Simulation summary

clean (110) surface of molybdenum, surface Mo atom (bonded to 10 Mo, and to Si of the adsorbate; level with the adsorbate-free surface's top heavy atom) beside reacted SiH2Cl2 (split into SiH2 (on Mo) and 2 × Cl (on Mo)), areal coverage of 0.89 per square nanometer
functional: RPBE ΔSCF on r²SCAN+rVV10 geometries
remark: its lab check passed, but had no case like this; other products may be lower
Mo 3d5/2 core-level binding energy relative to EF (calibrated against one experimental peak): 227.56 eV
binding energy offset of the molybdenum 3d5/2 photoemission peak from the substrate's own peak: -0.33 eV